| Crystal | Case | Method | Remark | Adsorption energy E_ads (negative = exothermic) [eV] |
|---|---|---|---|---|
| trisilylamine adsorbed on fluorinated monoclinic HfO2(001), with 7.6 bridging F per nm² | intact molecule, surface coverage 0.95 nm^-2 | HSE06-D3//r2SCAN+rVV10 | not checked against measurements; one of several forms of this termination; the surface is metastable, as it has a lower form; at best metastable, as a reacted form is lower in r2SCAN+rVV10 | -1.15 |